Within r²SCAN+rVV10, Tl3AgI5 (thallium silver iodide) (P-62c, no. 190) is found to have a conduction-band density-of-states effective mass of 4.3 m₀, a Nc at room temperature of 2.3e+20 cm⁻³, a gap to the next-higher conduction band of 0.00 eV, a hole eff. mass of 1.3 m₀, a density-of-states mass md* for holes of 2.0 m₀ and an effective DOS Nv (T = 300 K) of 6.9e+19 cm⁻³.
Zr5Sn3Si (zirconium tin silicide) (P63/mcm, no. 193) was studied in r²SCAN, where its G-modulus equals 79.2 GPa, its modulus of elasticity equals 194 GPa, its Poisson's coefficient ν equals 0.22, its D_calc equals 7.29 g/cm3, its K equals 117 GPa and its universal anisotropy factor AU equals 0.01.
CaLaRu6B4 (calcium lanthanum ruthenium boride) (Pmmm, no. 47) was studied in r²SCAN, where its unsigned quadrupole coupling constant (QCC) of La equals 190 MHz and its La NQR frequency ν_NQR (highest line) equals 40.7 MHz.
Within r²SCAN, Ti4GeSbN2 (P-6m2, no. 187) is found to have a main component Vzz of the EFG tensor at Ge of -19.8 ×10²¹ V/m², a Ge quadrupolar asymmetry parameter ηQ of 0.00, an unsigned quadrupole coupling constant (QCC) of Ge of 93.8 MHz, a Ge NQR frequency ν_NQR (highest line) of 15.6 MHz, a main component Vzz of the EFG tensor at Sb of -21.3 ×10²¹ V/m² and a Sb quadrupolar asymmetry parameter ηQ of 0.00.
Within r²SCAN, CaPtSn2 (Cmcm) is found to have an average imaginary part of the interband relative permittivity (800–2500 nm) of 22.
VAu6Zn intermetallic (P4/mmm, no. 123) was studied in r²SCAN, where its NN Au–Au separation equals 2.87 Å, its nearest-neighbour Au–Zn distance equals 2.87 Å and its nearest-neighbour V–Au distance equals 2.88 Å.
SrZn6 intermetallic (Pnma, no. 62) was studied in r²SCAN, where its resistivity–mean free path product along the worst axis equals 36.5 ×10⁻¹⁶ Ω m².
Be2GeSiAs4 (I-4, no. 82) was studied in HSE06, where its theoretical direct band gap equals 1.72 eV and its theoretical Eg^SOC equals 1.16 eV.